BaSr2CaSe4 in Cmmm, under biaxial strain of -0.75% in the (010) plane
functional: r2SCAN
energy relative to the unstrained cell: 1.249 meV/atom
mean in-plane stress, positive in tension: -0.878 GPa

Zn4OTe3 in P-43m, (001) plane strained biaxially by +3%, remaining dimensions unchanged
functional: HSE06
energy relative to the unstrained cell: 16.48 meV/atom
mean in-plane stress, positive in tension: 3.475 GPa

In2Al3N5 in R-3m, +2% uniaxial strain along [11-20]
functional: PET-OMAD-S (machine-learned potential)
energy relative to the unstrained cell: 4.103 meV/atom
uniaxial stress, positive in tension: 6.592 GPa

Ga3AlPAs3 in Pmm2, under uniaxial strain of -0.75% in the [010] direction
functional: PBEsol+D3
energy relative to the unstrained cell: 0.446 meV/atom
uniaxial stress, positive in tension: -0.871 GPa

CsMgAgS2 in Cmme, under biaxial strain of -3% in the (010) plane
functional: PBEsol
energy relative to the unstrained cell: 7.853 meV/atom
mean in-plane stress, positive in tension: -1.661 GPa

Cu2SiS3 in Cmc21, -2% uniaxial strain along [100]
functional: SG4
energy relative to the unstrained cell: 2.190 meV/atom
uniaxial stress, positive in tension: -1.942 GPa

ordered Mg0.5Cd0.5O in R-3m, under biaxial strain of +1% in the (0001) plane
functional: rev-vdW-DF2
energy relative to the unstrained cell: 1.725 meV/atom
mean in-plane stress, positive in tension: 2.587 GPa

scheelite-type LuVO4 in I41/a, (110) plane strained biaxially by +2.4%, remaining dimensions unchanged
functional: r2SCAN-L
energy relative to the unstrained cell: 12.63 meV/atom
mean in-plane stress, positive in tension: 7.599 GPa